DFT results

| Compound | System | Theory | Remark | Result |
|---|---|---|---|---|
| reaction Ir(C2H4)2(acac)* → Ir(CH3C(O)CC(CH3)O)(C2H4)2* + H* on Ir(211) precovered with 7.7 NH per nm² | 1.82 nm² cell, acac: acetylacetonate | harmonic transition-state theory on rev-vdW-DF2 | this method missed its lab check on clean surfaces' barriers; the barrier may be far too high, as the path may not begin at the reactant's lowest pose; may be too fast, as any rise to the separated fragments isn't counted | log10 of the forward rate constant in s⁻¹ (200 °C) -6.1; log10 of the forward rate constant in s⁻¹ (300 °C) -3.0; log10 of the forward rate constant in s⁻¹ (400 °C) -0.8; log10 of the reaction probability per collision from the gas (300 °C, if the layer doesn't block it) -9.3 |
| MoO(CH2CHCH2)* dissociation to Mo(CH2CHCH2)* + O* at the (111) surface of molybdenum | - | harmonic transition-state theory on RPBE//rev-vdW-DF2 | - | log10 of the forward rate constant in s⁻¹ (200 °C) 7.8; log10 of the forward rate constant in s⁻¹ (300 °C) 8.8; log10 of the forward rate constant in s⁻¹ (400 °C) 9.6; log10 of the backward rate constant in s⁻¹ (300 °C, per site at unit coverages) 9.0 |
| reaction (CH3)2NNH2* → N(CH3)2* + NH2* on Ru(0001) precovered with 0.6 cymene per nm² | 1.59 nm² cell, cymene: p-cymene | harmonic transition-state theory on r2SCAN+rVV10//rev-vdW-DF2 | the same calculation in rev-vdW-DF2 missed its lab check on clean surfaces' barriers; may be too fast, as any rise to the separated fragments isn't counted | log10 of the forward rate constant in s⁻¹ (200 °C) 9.2; log10 of the forward rate constant in s⁻¹ (300 °C) 9.9; log10 of the forward rate constant in s⁻¹ (400 °C) 10.4 |
| surface reaction Rh(CH2CHCH2)(CO)2_ads → Rh(CH2CHCH2)(CO)_ads + CO_ads on Rh(211) with a H precoverage of 11.2 × 10¹⁴ atoms/cm² | 1.07 nm² of surface per periodic cell | harmonic transition-state theory on optB88-vdW//rev-vdW-DF2 | the same calculation in rev-vdW-DF2 missed its lab check on clean surfaces' barriers; may be too fast, as any rise to the separated fragments isn't counted | log10 of the forward rate constant in s⁻¹ (200 °C) 10.6; log10 of the forward rate constant in s⁻¹ (300 °C) 11.0; log10 of the forward rate constant in s⁻¹ (400 °C) 11.3; log10 of the reaction probability per collision from the gas (300 °C, if the layer doesn't block it) 0.0 |